We ran PET-MAD (a learned potential) on Si hopping along Si³⁺-O-Si³⁺ at a Si(110)/SiO2 interface, model B (across 27: Si-O-Si 138°) and found that its formation energy relative to the atom in crystalline Si is 3.07 eV. When P hopping along Si³⁺-O-Si⁴⁺ at a Si(110)/SiO2 interface, model C (across 5: Si-O-Si 132°) is calculated with r2SCAN (VASP, relaxed, arrangements: 3), the formation energy relative to the atom in crystalline Si is 2.46 eV. We ran HSE06 on the Si⁰–Si¹⁺–O diffusion pathway of As in the thick Si(001)/SiO<sub>2</sub> interface model G (entry 26: Si–Si distance 2.33 Å, Si–O–Si angle 137°) and found that its formation energy relative to the atom in crystalline Si is 2.77 eV, its energy change in the hop is -0.760 eV and its migration barrier is 0.72 eV. We ran HSE06 on the a-SiO<sub>2</sub> model E O hop at site 32 (path O-Si⁴⁺-O, Si-O-Si 120°/133°) and found that its formation energy relative to the atom in crystalline Si is 4.30 eV, its energy change in the hop is 0.490 eV and its migration barrier is 2.00 eV. We ran HSE06 on the Ge jump along the O-Si⁴⁺-O unit around site 16 (Si-O-Si bond angles of 129° and 152°) in model D of the Si(110)-SiO<sub>2</sub> interface and found that its formation energy relative to the atom in crystalline Si is 3.67 eV. We ran HSE06 (CP2K, on a learned potential's structure, spin orbit: False) on P migration along Ge-O-Si³⁺ with Ge substituting for Si³⁺ at the Si(111)/SiO<sub>2</sub> interface (model A, across site 36, Si-O-Si angle 152°) and found that its formation energy relative to the atom in crystalline Si is 2.10 eV. When the Si⁰–Si²⁺–O migration pathway for sulfur at the interface of (001)-oriented silicon with SiO<sub>2</sub> (model B, entry 45: Si–Si = 2.33 Å, Si–O–Si = 149°) is calculated with HSE06, the formation energy relative to the atom in crystalline Si is -0.75 eV, the energy change in the hop is 2.46 eV and the migration barrier is 2.70 eV. When the B jump across Si(II)-O-Si(IV) bridge no. 21 (bond angle 150°) in model B of the SiO<sub>2</sub>/Si(001) interface is calculated with HSE06, the formation energy relative to the atom in crystalline Si is 3.18 eV, the energy change in the hop is 0.340 eV and the migration barrier is 0.6 eV. When H migration along Si²⁺-O-Si³⁺ at the Si(110)/SiO<sub>2</sub> interface (model D, across site 12, Si-O-Si angle 134°) is calculated with HSE06, the formation energy relative to the atom in crystalline Si is -0.46 eV.